DFT results

Q: What does PBEsol+SOC give for the titanium sulfide TiS (space group P6̄m2, #187)?
A: The DOS within ~0.2 eV of EF is 0.189 states/eV per atom.

Q: What does LDA give for intermetallic RhCoRu₂Ni₂ (space group Cm, #8) (at 8 gigapascals)?
A: The DOS within ~0.4 eV of EF is 1.457 states/eV per atom, the spin polarization around the Fermi energy is -5.03 % and the highest spin moment of any atom is 0.972 Bohr magnetons.

Task: estimate the GFN1-xTB (tight binding) result for the indium gallium nitride In₆GaN₇ (space group R3, #146) (ε_[11̄00] = +2.4%, uniaxial).
Answer: energy difference ΔE with respect to the unstrained lattice 2.702 meV/atom and uniaxial stress σ (positive in tension) 2.198 GPa

Q: What does PBEsol give for intermetallic VPd (space group P4/mmm, #123)?
A: The DOS within ~0.4 eV of EF is 0.988 states/eV per atom, the Hill shear modulus is 106.2 GPa, the polycrystalline Young's modulus (Hill) is 275.0 GPa, the second-order elastic constant C11 is 439.1 GPa, the second-order elastic constant C12 is 74.07 GPa and the second-order elastic constant C13 is 154.3 GPa.

Q: What does PET-OMAD-S (machine-learned potential) give for Sc4CSeS2 (space group Cmme)?
A: The isotropic aggregate VS is 3.983 km/s and the elastic Debye temperature θD is 514.3 K.

Q: What does PBEsol give for intermetallic Mg₂GdAg (space group I4/mmm, #139) (at 3 gigapascals)?
A: The cell volume per atom is 20.3 Å3/atom.

Task: estimate the HSE06 result for the hafnium tin titanium sulfide HfSn₂TiS₈ (space group C2/m, #12) ((001) biaxial strain, ε = +1.2%).
Answer: longest Ti–neighbour distance in the first coordination sphere 2.495 Å and out-of-plane strain ε⊥ for the (001) orientation -0.506 %

Q: What does r2SCAN give for the hafnium oxide HfO (space group P6̄2m, #189) (ε_[112̄0] = -2%, uniaxial) (remark: doubtful: the gap is so narrow that the bands may be crossed or inverted)?
A: The computed Eg^dir is 0.337 eV.